We ran r2SCAN + SOC on Sr$_{4}$LaO(BO$_{3}$)$_{3}$ (Cm) and found that its spin splitting of the valence band is 0.00 meV and its conduction-band spin splitting is 0.00 meV.

When Na$_{2}$MgTe$_{2}$ (Ibam) is calculated with r2SCAN + SOC, the spin splitting of the valence band is 0.00 meV, the linear spin-splitting coefficient for holes is 0.00 eV Å, the conduction-band spin splitting is 0.00 meV and the conduction-band spin-splitting coefficient α is 0.00 eV Å.

We ran r2SCAN + SOC on FrSrSb (P4/nmm) and found that its spin splitting of the valence band is 0.00 meV, its linear spin-splitting coefficient for holes is 0.00 eV Å, its conduction-band spin splitting is 0.00 meV and its conduction-band spin-splitting coefficient α is 0.00 eV Å.

We ran r2SCAN + SOC on RbLi2BiCl6 (R-3) and found that its spin splitting of the valence band is 0.00 meV, its linear spin-splitting coefficient for holes is 0.00 eV Å, its conduction-band spin splitting is 0.00 meV and its conduction-band spin-splitting coefficient α is 0.00 eV Å.

We ran r2SCAN + SOC on Cs2Rb2ZnP2 (R-3m) and found that its spin splitting of the valence band is 0.00 meV, its linear spin-splitting coefficient for holes is 0.00 eV Å, its conduction-band spin splitting is 0.00 meV and its conduction-band spin-splitting coefficient α is 0.00 eV Å.

We ran r2SCAN + SOC on Li$_{7}$N$_{2}$I (R3m) and found that its spin splitting of the valence band is 12 meV and its conduction-band spin splitting is 0.00 meV.

When RbSn$_{2}$Cl$_{5}$ (I4/mcm) is calculated with r2SCAN + SOC, the spin splitting of the valence band is 0.00 meV, the linear spin-splitting coefficient for holes is 0.00 eV Å, the conduction-band spin splitting is 0.00 meV and the conduction-band spin-splitting coefficient α is 0.00 eV Å.

We ran r2SCAN + SOC on Sr3CrN4 (Pmn21) and found that its spin splitting of the valence band is 0.00 meV and its conduction-band spin splitting is 0.00 meV.